| Crystal | Space group | Case | Theory | Remark | Lowest principal value of the saddle's elastic dipole less the ground state's orientation average (positive if it expands the crystal) [eV] | Middle principal value of the saddle's elastic dipole less the ground state's orientation average (positive if it expands the crystal) [eV] | Highest principal value of the saddle's elastic dipole less the ground state's orientation average (positive if it expands the crystal) [eV] |
|---|---|---|---|---|---|---|---|
| polar orthorhombic hafnia | No. 29 | diffusion of interstitial As, path: the lowest for long-range travel along one line, charge -1 | DFT (r2SCAN) | a rival form or path lies close; not checked against measurements | -18.4 | -4.6 | 8.0 |
| 4H-silicon carbide | - | diffusion of interstitial B, path: the lowest for long-range travel within one plane, charge +1 | hybrid DFT (HSE06) | not checked against measurements | 3.5 | 11.2 | 21.1 |
| monoclinic ZrO2 | P21/c | Ge migration by the vacancy mechanism, path: the lowest for long-range travel along one line, on Zr's site, paired with a vacancy of Zr, charge -4 | DFT (PBEsol) | a rival form or path lies close; not checked against measurements | -14.8 | -10.7 | 6.6 |
| bixbyite indium(III) oxide | No. 206 | Zn–vacancy pair moving on the In sublattice, path: the lowest for long-range travel, charge -4 | hybrid DFT (HSE06) | the pair may not be bound; a rival form or path lies close; not checked against measurements | -2.7 | 3.3 | 12.4 |